Computed values

| Compound | Space group | Functional | Remark | Result |
|---|---|---|---|---|
| BiFeSe₃O₉ | P2₁2₁2₁ | r²SCAN+U | - | absolute local spin moment on Fe including SOC 4.01 μB |
| Mg2ZnNiO4 | P2/m | r²SCAN+U | - | bulk modulus B0 184 GPa |
| Ti5Co6Pd | Cmmm | r2SCAN | - | shear modulus 78.6 GPa; tensile modulus 204 GPa; negative ratio of transverse to axial strain 0.30; ρ 7.38 g cm⁻³; hydrostatic bulk modulus 168 GPa; universal anisotropy factor AU 0.38 |
| K₅CsAt₆ | C2/m | r²SCAN+rVV10 | - | closest K–At contact distance 3.51 Å; closest Cs–At contact distance 3.80 Å |
| PuAgKS₃ | P2₁/m | r²SCAN+rVV10 | - | absolute local spin moment on Pu including SOC 3.82 μB |
| FePb₄Sb₆S₁₄ | P2₁/c | r2SCAN | - | calculated smallest valence-to-conduction band separation at the same k-point 0.90 eV; calculated fundamental gap including spin–orbit effects 0.59 eV |
| CuSrBaSi₃ | Fmmm | r2SCAN | - | wavelength of the dip in reflectivity 660 nm; reflectance at the dip 35 % |
| Ag₃SCl | P2₁ | r2SCAN | - | heat of formation -0.32 eV atom⁻¹ |
| CuIn4SbS8 | R3m | r2SCAN | - | shear modulus 24.9 GPa; tensile modulus 67.0 GPa; negative ratio of transverse to axial strain 0.34; ρ 4.72 g cm⁻³; hydrostatic bulk modulus 71.3 GPa; universal anisotropy factor AU 0.83 |
| Fr2SeBr4Cl2 | I4/mmm | r²SCAN+rVV10 | - | heat of formation -1.19 eV atom⁻¹ |
| MoTi₃C₃ | Cmcm | r2SCAN | - | unscreened Drude plasma energy 2.97 eV; smallest eigenvalue of the unscreened plasma frequency tensor 2.71 eV; lowest-energy plasmon 22.94 eV; solar absorptance of an opaque sample 46 %; visible light transmittance of a 10 nm film 25 %; width of the hyperbolic region 0.00 eV |
| Ag₃SrBa | Cmcm | r2SCAN | metallic, and in good metals electrons carry most of the heat | bulk modulus divided by modulus of rigidity 2.18; longitudinal wave speed cL 3.01 km s⁻¹; S-wave velocity VS 1.61 km s⁻¹; average acoustic velocity 1.79 km s⁻¹; θD 171 K; minimum lattice thermal conductivity 0.35 W/m-K |
| Sr₃Ba₂Si₄ | P2₁/c | r2SCAN | - | heat of formation -0.49 eV atom⁻¹ |
| AgCu₃ | P4/nmm | r2SCAN | - | average Bader volume of Cu 12.0 Å³; average Bader volume of Ag 15.8 Å³ |
| Y12MgCo5 | Immm | r2SCAN | - | Co–Co nearest-neighbor distance 2.16 Å; closest Y–Co contact distance 2.76 Å; closest Y–Mg contact distance 3.43 Å |
| CePtZn | Pnma | r2SCAN | - | N(EF) with SOC 1.48 per eV per atom |